We ran PBEsol on Ag3Tl3Te4Se2 (C2/m) and found that its formation energy is -0.10 eV per atom. When CsRbNaAlH6 (F-43m) is calculated with PBEsol (remark: without LO-TO splitting), the highest zone-center phonon is 1443 cm⁻¹. When ordered KMgP0.5As0.5 (P4mm) is calculated with PBEsol, the static dielectric constant is 11.6. When NbVFe intermetallic (Imma) (+2.4% biaxial strain in the (010) plane) is calculated with PET-OMat-S (machine-learned potential), the lowest optical phonon at the zone centre (negative if imaginary) is 100.9 cm⁻¹. We ran MACE-MPA-0 (machine-learned potential) on Li2AgBiS4 (lithium silver bismuth sulfide) (I-42m) and found that its lowest optical phonon at the zone centre (negative if imaginary) is 58.30 cm⁻¹. We ran MACE-MPA-0 (machine-learned potential) on Ru2IrAg intermetallic (Pmmm) and found that its shear modulus (Hill average) is 100.9 GPa, its Young's modulus (Hill average) is 259.7 GPa, its Poisson's ratio (Hill average) is 0.287, its longitudinal speed of sound in a polycrystal is 4.894 km/s, its transverse speed of sound in a polycrystal is 2.676 km/s and its elastic Debye temperature is 361.9 K. We ran MACE-MPA-0 (machine-learned potential) on MoCu2 intermetallic (P6/mmm) and found that its elastic constant C44 is 54.44 GPa, its Poisson's ratio (Hill average) is 0.337, its longitudinal speed of sound in a polycrystal is 5.754 km/s, its transverse speed of sound in a polycrystal is 2.852 km/s and its elastic Debye temperature is 405.3 K. When SrAsH (P21/m) (+0.8% biaxial strain in the (010) plane) is calculated with PBEsol (remark: without LO-TO splitting), the highest zone-center phonon is 1870 cm⁻¹. We ran SOGGA11 on Mg3Sc4Rh (P4/mmm) and found that its density of states within about 0.2 eV of the Fermi level is 0.985 states/eV per atom and its largest spin moment on one atom is 0.012 μB. We ran SevenNet-0 (machine-learned potential) on BaLaZnNbO6 (P1) and found that its formation energy is -2.71 eV per atom. When BaCuGe2 (barium copper germanide) (R-3m) (on the lattice of BaPdGe2) is calculated with MGGAC, the computed band gap is 0.00 eV. When NaTlAg2Te2 (sodium thallium silver telluride) (P-3m1) is calculated with WC, the computed band gap is 0.17 eV.